HISS gives hexagonal MgNi₂Te₃ [P6₃22, No. 182] (remark: doubtful: the cell and its end members may not have kept one structure) an energy of mixing from MgTe and NiTe in the P63/mmc structure of 204.7 meV/atom.